First-principles data

Q: What does DFT (PBE) give for BaTi2SnS6 (space group P4/mmm) (at 1 GPa) (remark: doubtful)?
A: The density of states within about 0.2 eV of the Fermi level is 0.248 states/eV per atom.

Task: estimate the WC result for WSi2 (space group P6/mmm).
Answer: density of states within about 0.2 eV of the Fermi level 0.412 states/eV per atom, mean Fermi velocity 8.245 10⁵ m/s and energy relative to the P6222 structure 614.0 meV/atom